Within r2SCAN meta-GGA, the (010) surface of CoNiSi2 in Pmc21 (17.3 Å film) is found to have an E_surf of 3.23 J m-2.
Ni substituting for Al (site 2 of 4) in Sr2Ga3Al5 in C222 (1 in 15) was studied in HSEsol, where its density of states within about 0.4 eV of the Fermi energy equals 0.196 states/eV per atom.
LaCu₂Zn₂ in I4/mmm was studied in r2SCAN meta-GGA, where its density of states within about 0.4 eV of the Fermi energy equals 0.615 states/eV per atom.
Within HSE06 hybrid DFT, a (001) slab of Fe₂PdNi₆ (ca. 7 Å thick, in the ordered crystal's own setting, outermost Ni sites occupied by Pt) is found to have a theoretical band gap of 0.00 eV.
CsRb3Cd4O2Se4 in P1 was studied in HSE06 hybrid DFT, where its ΔEf equals -1.08 eV per atom.
A neutral Si interstitial in SnSi5Ge6 in P2 (24-atom cell, from the pure elements) was studied in r2SCAN meta-GGA, where its ΔEf equals 4.24 eV.
Within SevenNet-0 (machine-learned potential), substitutional oxygen on the nitrogen site (ON) in antiperovskite Sm₃InN (site fraction 1/8) is found to have a substitutional energy of -2.83 eV.
Within r2SCAN meta-GGA, a (010)-oriented surface of Ga₃AlSeTe₅ in Cm (8.3 Å thick film) is found to have an E_surf of 0.29 J m-2.